| Formula | Space group | Case | Functional | Result |
|---|---|---|---|---|
| Hf$_{2}$Ca$_{3}$S$_{7}$ | I4/mmm | - | r2SCAN meta-GGA | calculated smallest direct gap 1.207 eV |
| SnSSe | - | atomically thin sheet | GLLB-SC | calculated smallest direct gap 2.325 eV |
| RbKNaSb | P-3m1 | - | PBEsol+D3+SOC | calculated smallest direct gap 0.151 eV |
| In$_{2}$Si$_{2}$O$_{7}$ | Fd$\bar{3}$m | (001)-plane biaxial strain: +1% | HSE06 hybrid DFT | calculated smallest direct gap 4.132 eV; energy relative to the unstrained cell 2.956 meV/atom; mean in-plane stress, positive in tension 5.169 GPa |
| KCN$_{5}$O$_{2}$ | Cc | (001)-plane biaxial strain: -0.5% | DFT (PBEsol) | calculated smallest direct gap 2.741 eV |
| CdMg$_{2}$I$_{6}$ | C2/m | - | DSH | calculated smallest direct gap 4.687 eV |
| rocksaline MoMgN$_{2}$ | - | (0001)-plane biaxial strain: +1.5% | GW (G₀W₀@PBEsol) | calculated smallest direct gap 2.033 eV |
| ordered Ba$_{0.375}$Sr$_{0.625}$TiO$_{3}$ | P4/mmm | (110)-plane biaxial strain: +3% | DFT-LDA | calculated smallest direct gap 1.687 eV |